formula & symmetry & theory & remark & energy per atom referenced to the P4/mmm atomic arrangement [meV/atom] \\
\hline
Nb2CN & Fd-3m & SevenNet-0 (machine-learned potential) & - & -9.365 \\
PbSn3SeS3 & Imma & r2SCAN+rVV10+SOC & doubtful: it includes the strain energy of another functional's geometry & -5.067 \\
calcium magnesium dioxide & R-3m & SevenNet-0 (machine-learned potential) & - & -60.53 \\
ordered Sc0.5Ga0.5N & Imma & PET-OMAD-S (machine-learned potential) & - & -31.46 \\
NbZrN2 & Imma & DFT (PBEsol) & doubtful & -12.64 \\